Simulation summary

## amorphous InGaZnO4 generated with a cooling rate of 3 K/ps, O atom (bonded to 3 In and 1 Zn; 3.43 Å from the defect) at an O vacancy (charge +2; the missing O was bonded to 1 In and 2 Ga; nearest metals Ga at 2.2 Å, In at 2.5 Å, Ga at 2.7 Å, Ga at 3.2 Å and In at 3.7 Å)
r²SCAN results
remark: such values missed their lab check; a learned potential made the glass; includes a lasting rearrangement of the glass; the sign means little, as η is near 1
C_Q (e²qQ/h) of ¹⁷O: -2.48 MHz
quadrupolar asymmetry parameter η_Q: 0.97